Computed values

Q: What does revTPSS give for AgNaS [P4/nmm]?
A: The formation enthalpy is -0.59 eV per atom.

In the lab, unstrained Zr3N4 (cubic Th3P4 type, I-43d) shows a band gap of 1.6 eV (direct; spectroscopy combined with theory, soft X-ray spectroscopy).
Task: estimate the r²SCAN result for Zr3N4 [R-3m] (biaxial ε∥ = -1.6%, (0001) plane).
Answer: theoretical direct gap Eg,dir 1.574 eV